{"formula": "LiPuO₄", "sg": "P2₁/c", "xc": "r²SCAN+U", "formation energy from the elements [eV per atom]": -2.30}
{"formula": "Ga(SO₄)F", "sg": "P-1", "xc": "r2SCAN", "formation energy from the elements [eV per atom]": -1.87}
{"formula": "ThRuGa₂", "sg": "P2₁/m", "xc": "r2SCAN", "formation energy from the elements [eV per atom]": -0.63}
{"formula": "Ag₄Au₄In", "sg": "I4/mmm", "xc": "r2SCAN", "formation energy from the elements [eV per atom]": -0.09}
{"formula": "CsYGeI₆", "sg": "P312", "xc": "r²SCAN+rVV10", "formation energy from the elements [eV per atom]": -1.19}
{"formula": "BaSrSn", "sg": "Pnma", "xc": "r2SCAN", "formation energy from the elements [eV per atom]": -0.79}
{"formula": "RbInSb", "sg": "C2/m", "xc": "r²SCAN+rVV10", "formation energy from the elements [eV per atom]": -0.51}
{"formula": "NTe₂O₇", "sg": "Pnma", "xc": "r²SCAN+rVV10", "formation energy from the elements [eV per atom]": -0.66}
{"formula": "C₁₉H₁₅NO₃S", "sg": "P-1", "xc": "r²SCAN+rVV10", "formation energy from the elements [eV per atom]": -0.16}
{"formula": "Li₂Pd₂Cd₂InSn", "sg": "P-4m2", "xc": "r2SCAN", "formation energy from the elements [eV per atom]": -0.47}
{"formula": "Ra₃MnPaS₆", "sg": "R-3c", "xc": "r²SCAN+rVV10", "formation energy from the elements [eV per atom]": -2.06}
{"formula": "Ca₃Au₂Sn", "sg": "P4/mmm", "xc": "r2SCAN", "formation energy from the elements [eV per atom]": -0.79}
{"formula": "Ca₈NiIn₂", "sg": "C2/m", "xc": "r2SCAN", "formation energy from the elements [eV per atom]": -0.24}
{"formula": "Sc₂TiB₆", "sg": "P6/mmm", "xc": "r2SCAN", "formation energy from the elements [eV per atom]": -0.96}
{"formula": "Ca₃Pd₂Au₂", "sg": "C2/m", "xc": "r2SCAN", "formation energy from the elements [eV per atom]": -0.69}
{"formula": "Ag₄SiTe₅", "sg": "I4", "xc": "r²SCAN+rVV10", "formation energy from the elements [eV per atom]": -0.02}
{"formula": "ordered K₀.₅Na₀.₅TlCl₄", "sg": "I-4", "xc": "r²SCAN+rVV10", "formation energy from the elements [eV per atom]": -1.37}
{"formula": "Tl₂UPuO₆", "sg": "Fm-3m", "xc": "r2SCAN", "formation energy from the elements [eV per atom]": -2.60}
{"formula": "C₂₄H₃₄N₂O₁₀", "sg": "P-1", "xc": "r²SCAN+rVV10", "formation energy from the elements [eV per atom]": -0.41}
{"formula": "LaPt₂Al₂", "sg": "I4/mmm", "xc": "r2SCAN", "formation energy from the elements [eV per atom]": -1.21}
{"formula": "Ba2Ni7P4", "sg": "Pmn21", "xc": "r2SCAN", "formation energy from the elements [eV per atom]": -0.70}
{"formula": "Hf₃Co", "sg": "Cmcm", "xc": "r2SCAN", "formation energy from the elements [eV per atom]": -0.16}
{"formula": "MgSiO3", "sg": "Pbcn", "experimental value": "formation enthalpy = -1544 kJ/mol, or -3.2011 eV/atom (Pbcn, 298 K)", "xc": "r2SCAN", "formation energy from the elements [eV per atom]": -3.06}
{"formula": "Ba₅Bi₂Sb", "sg": "Pbam", "xc": "r²SCAN+rVV10", "formation energy from the elements [eV per atom]": -1.16}